Computed values

* amorphous In-Ga-Zn oxide (In:Ga:Zn = 4:1:1), O atom (of a hydroxyl; neighbours In at 2.12 Å (which has 6 O), Zn at 2.13 Å (5 O), In at 2.31 Å (6 O); H at 0.973 Å; 0.97 Å from the defect) at interstitial H (charge -1; as a hydroxyl; nearest metals In at 2.5 Å, Zn at 2.6 Å, In at 2.7 Å, In at 2.7 Å and In at 3.0 Å): DFT (r2SCAN) (remark: such values missed their lab check; a learned potential made the glass; it may ionize in a larger cell; metals trap two of the electrons, and in HSE06 such forms are almost never as stable as charge +1) NQCC C_Q for ¹⁷O -5.86 MHz, quadrupole asymmetry parameter η 0.30
* rearrangement of the cyclic adsorbate CCCH$_{2}$CCHCHCHCH to adsorbed CH$_{2}$CCHCHCHCHCC on the silicon-terminated (011) facet of PtSi in the b < a < c setting: r2SCAN+rVV10//rev-vdW-DF2 (remark: the same calculation in rev-vdW-DF2 missed its lab check) E$_{TS}$ − E$_{IS}$, with the adsorbed reactant as initial state 0.56 eV
* Mo(110), with half a layer of O in threefold hollows (2×1), reaction TiCl4 → TiCl3* + Cl* (dissociative adsorption), 1.12 nm² cell: rev-vdW-DF2//r2SCAN+rVV10 (remark: not checked against measurements) overall reaction energy, from the separated reactants to the product -2.14 eV, reaction energy at the most stable site found, from separated reactants to product -2.66 eV
* Si–Si bond scission by aqueous OH⁻ in SiH$_{2}$(OH)-Si(SiH$_{3}$)$_{2}$GeH$_{3}$ (SiGe cluster model), plus 3 explicit H2O, etchant conc. 1 M, proceeding associatively: PBE0-D3(BJ)/SMD//B3LYP-D4 (remark: this method missed its lab check) Gibbs free energy change from the separated reactants to the product complex at 25 °C -71.6 kJ mol⁻¹